DFT results

LiCd2InTe4 [I-42m]
functional: r²SCAN's bands fitted to HSE06's (with spin-orbit coupling)
E_g of the adopted band structure in HSE06 with spin-orbit interaction: 1.85 eV

alpha″-Fe8N
functional: r2SCAN
cell volume per atom: 11 A^3/atom

MgV4W5 [P4/mmm]
functional: r2SCAN
crystal density: 12.67 g/cc
formation energy ΔE_cp relative to the most competing phases: 241 meV per atom
cohesive energy: 5.86 eV atom⁻¹
N(E_F): 0.87 per eV per atom

Sn5Te6 [C2/m], temperature: 300
functional: Boltzmann equation in PET-MAD, on a structure that the potential relaxed and DFT didn't
MLIP-predicted mean relative line width of the phonon modes at 300 K from the Peierls-Boltzmann equation: 3.22 %
4-phonon scattering normalised by total scattering for heat-transporting modes at 300 K (phonon Boltzmann equation, MLFF): 12.0 %
phonon mean free path at 50% cumulative lattice thermal conductivity at 300 K (BTE, machine-learning potential): 12.8 nm

scheelite-type CaWO4
functional: HSE06
calculated energy gap: 5.7 eV

L10 AgSbTe2
functional: r²SCAN+rVV10
shear modulus G: 22 GPa
modulus of elasticity in tension: 59 GPa

In3AsP2 [Cc]
functional: r2SCAN
bulk modulus: 65 GPa

wolframite-type MgWO4
functional: r²SCAN+rVV10
strongest IR peak position: 571 cm⁻¹
IR intensity of the strongest mode: 1253 km/mol per formula unit
total IR intensity per unit volume: 86.61 km/mol per Å³
fraction of the total IR intensity in the strongest line: 22 %
frequency of the highest optical mode at q = 0 neglecting LO–TO splitting: 921 cm⁻¹
expt.: highest zone-centre phonon 916.8 cm⁻¹ (wolframite, highest Raman-active mode (Ag); infrared modes not listed, Raman spectroscopy)